Computed values

[transition-state theory on r2SCAN+rVV10] methylated amorphous SiO2 (a model of SiOCH), with 2.8 Si-CH3 and 1.4 OH per nm², carrying the product of O-H* + Mo(NtBu)2(NMe2)2 → O-Mo(NtBu)2(NMe2)* + HNMe2, reaction Mo(NtBu)2(NMe2)* + H2 → MoH(NtBu)2* + HNMe2, 1.45 nm² cell, gas at 10 Pa (remark: not checked against measurements; one patch of a glass that a learned potential made; the reference surface relaxed to a lower form; the slab may have a lower form): lg(k_des/s⁻¹) for gaseous product desorption, T = 250 °C = 7.9, log10 of the reaction probability per surface collision at 250 °C = -14.8